Simulation summary

crystal & symmetry & theory & result \\
\hline
C (carbon) & Fd-3m & r²SCAN & highest Γ-point phonon frequency of the simulation cell 1330 cm^-1 \\
LaScO3 & P3m1 & SevenNet-0 (machine-learned potential) & highest Γ-point phonon frequency of the simulation cell 697.8 cm^-1 \\
ordered Zn0.5Hg0.5Te & P-4m2 & MACE-MPA-0 (machine-learned potential) & highest Γ-point phonon frequency of the simulation cell 149.3 cm^-1; mixing enthalpy with respect to F-43m HgTe and F-43m ZnTe 14.57 meV atom⁻¹ \\
ordered SnS1.5Te0.25Se0.25 & Pm & PBE+D3(BJ) & highest Γ-point phonon frequency of the simulation cell 309.8 cm^-1; mixing enthalpy with respect to P21/m Sn2S3Se and P21/m Sn2S3Te 3.695 meV atom⁻¹ \\
WTeCr2O12 & P4 & PET-MAD-S 1.6 (machine-learned potential) & highest Γ-point phonon frequency of the simulation cell 1082 cm^-1 \\
Al3InN4 & P-43m & PBEsol & highest Γ-point phonon frequency of the simulation cell 674.3 cm^-1; mixing enthalpy with respect to F-43m AlN and F-43m InN 48.87 meV atom⁻¹ \\
ordered Al0.75In0.25As & P-43m & PBE & highest Γ-point phonon frequency of the simulation cell 351.4 cm^-1 \\
AcOBr (actinium oxybromide) & P4/nmm & r²SCAN & highest Γ-point phonon frequency of the simulation cell 478.6 cm^-1 \\